Computed values

Ir2Te (space group P63/mmc, hexagonal) by PBEsol => elastic stiffness constant C33 280.6 GPa, elastic stiffness constant C44 74.54 GPa, ν (Hill average) 0.365, longitudinal sound speed in the polycrystalline material 4.325 km/s, speed of sound (shear waves, polycrystal) 1.996 km/s, Debye temperature ΘD from the average sound velocity 254.1 K
Al5PtPd2 (space group I4/mmm), on the lattice of Al5PtNi2 by HSE06 => elastic stiffness constant C33 255.2 GPa, elastic stiffness constant C44 108.2 GPa, ν (Hill average) 0.345, longitudinal sound speed in the polycrystalline material 6.256 km/s, speed of sound (shear waves, polycrystal) 3.041 km/s, Debye temperature ΘD from the average sound velocity 429.7 K
Ru2Pt7 (space group P-31m, trigonal) by PBEsol => elastic stiffness constant C33 482.3 GPa, elastic stiffness constant C44 106.8 GPa, ν (Hill average) 0.340, longitudinal sound speed in the polycrystalline material 4.739 km/s, speed of sound (shear waves, polycrystal) 2.332 km/s, Debye temperature ΘD from the average sound velocity 318.6 K
PtTeSe (space group P-3m1, trigonal) by r2SCAN+D3(BJ) => elastic stiffness constant C33 35.67 GPa, elastic stiffness constant C44 29.04 GPa, ν (Hill average) 0.245